Simulation summary

Hartree-Fock+SOC run on tantalum phosphide [I4_1md], uniaxially strained by +1% along [001] finished: volume per atom = 16.5 Å^3/atom
r2SCAN meta-GGA run on Pt5Ag3 [Amm2], -1% isotropic strain within the (001) plane finished: volume per atom = 15.7 Å^3/atom